DFT results

| Crystal | Symmetry | System | Functional | Remark | Result |
|---|---|---|---|---|---|
| bixbyite In$_2$O$_3$ | - | nearest-neighbor V$_{\mathrm{In}}$–Ti$_{\mathrm{In}}$ pair, In sites: CN = 6 to O, d$_{avg}$ = 2.18 Å, and CN = 6 to O, d$_{avg}$ = 2.19 Å, M = 1 μB (q = -1), 0 μB (q = -2), metastable at q = -1 | HSE06 hybrid DFT | one charge is never the lowest (negative U); such energies were too low in their lab check | vertical defect-to-conduction-band transition energy, initial charge -2 2.06 eV |
| wurtzite BeO | #186 | F$_{\mathrm{O}}$, total magnetization (μB): 1 for q = -2, 0 for q = -3, metastable minimum for q = -2 | DD-r2SCAN | it has rearranged away from the named sites; one charge is never the lowest (negative U); such values missed their lab check | vertical defect-to-conduction-band transition energy, initial charge -3 4.53 eV; vertical emission energy for radiative capture of a hole by the defect in charge state -3 7.19 eV |
| beta-Si$_3$N$_4$ | - | nearest-neighbor Ge$_{\mathrm{Si}}$–C$_{\mathrm{Si}}$ pair, total magnetization (μB): 0 for q = -2, 1 for q = -3, metastable minimum for q = -2 | r2SCAN meta-GGA | one charge is never the lowest (negative U); such energies were too low in their lab check | vertical defect-to-conduction-band transition energy, initial charge -3 1.94 eV; vertical emission energy for radiative capture of a hole by the defect in charge state -3 3.05 eV |
| alpha-Al$_2$O$_3$ | #167 | Ni$_{\mathrm{i}}$, net magnetization 1 μB (q = -1), 0 μB (q = -2) | HSE06 hybrid DFT | one charge is never the lowest (negative U); such energies were too low in their lab check | vertical defect-to-conduction-band transition energy, initial charge -2 3.14 eV; vertical emission energy for radiative capture of a hole by the defect in charge state -2 4.98 eV |
| ordered Hf$_{0.5}$Zr$_{0.5}$O$_2$ | #7 | Sc$_{\mathrm{Hf}}$, net magnetization 2 μB (q = +1), 1 μB (q = 0) | DD-r2SCAN | the same atoms are lower as another defect; the host also self-traps holes; such values missed their lab check | optical ionization energy (vertical) for hole detrapping from charge +1 2.24 eV |
| wurtzite ZnO | #186 | nearest-neighbor V$_{\mathrm{Zn}}$–Ag$_{\mathrm{Zn}}$ pair, net magnetization 1 μB (q = -2), 0 μB (q = -3) | HISS | the pair isn't bound at some charges; an unsure charge correction; such values missed their lab check | vertical defect-to-conduction-band transition energy, initial charge -3 2.02 eV; vertical emission energy for radiative capture of a hole by the defect in charge state -3 1.44 eV |
| monoclinic ZrO$_2$ | #14 | Cu$_{\mathrm{Zr}}$, net magnetization 2 μB (q = +1), 1 μB (q = 0) | DD-r2SCAN | the same atoms are lower as another defect; the host also self-traps holes; such values missed their lab check | optical ionization energy (vertical) for hole detrapping from charge +1 2.01 eV |
| β-Ga$_2$O$_3$ | #12 | nearest-neighbor V$_{\mathrm{O}}$–S$_{\mathrm{O}}$ pair, O sites: CN = 3 to Ga, d$_{avg}$ = 1.91 Å, and CN = 3 to Ga, d$_{avg}$ = 1.91 Å, M = 0 μB (q = +2), 1 μB (q = +1), metastable at q = +2 | DD-r2SCAN | one charge is never the lowest (negative U); such values missed their lab check | vertical defect-to-conduction-band transition energy, initial charge +1 3.10 eV |
| 4H-SiC | P63mc | Ti on Si's site next to interstitial H, on the quasi-cubic site of Si, net spin 1 μB at charge 0 and 0 μB at charge -1, in a metastable form at charge 0 | HISS | one charge is never the lowest (negative U); a lower electronic state was found; such values missed their lab check | vertical defect-to-conduction-band transition energy, initial charge -1 3.24 eV; vertical emission energy for radiative capture of a hole by the defect in charge state -1 0.44 eV |
| diamond cubic Si | - | nearest-neighbor Sb$_{\mathrm{Si}}$–Pt$_{\mathrm{Si}}$ pair, net magnetization 1 μB (q = 0), 0 μB (q = -1) | r2SCAN meta-GGA | the spin is unsure; such energies were too low in their lab check | vertical defect-to-conduction-band transition energy, initial charge -1 0.19 eV; vertical emission energy for radiative capture of a hole by the defect in charge state -1 0.59 eV |
| monoclinic HfO2 | P21/c | S on O's site next to interstitial H, on the O site with 3 Hf neighbours at a mean 2.08 Å, net spin 1 μB at charge +2 and 0 μB at charge +1 | r2SCAN meta-GGA | it has rearranged away from the named sites; one charge is never the lowest (negative U); the host also self-traps holes; such energies were too low in their lab check | optical ionization energy (vertical) for hole detrapping from charge +2 1.94 eV |
| hexagonal GaN | - | nearest-neighbor Fe$_{\mathrm{Ga}}$–Al$_{\mathrm{Ga}}$ pair, net magnetization 5 μB (q = 0), 4 μB (q = -1) | HSE06 hybrid DFT | such energies were too low in their lab check | vertical defect-to-conduction-band transition energy, initial charge -1 1.08 eV; vertical emission energy for radiative capture of a hole by the defect in charge state -1 2.13 eV |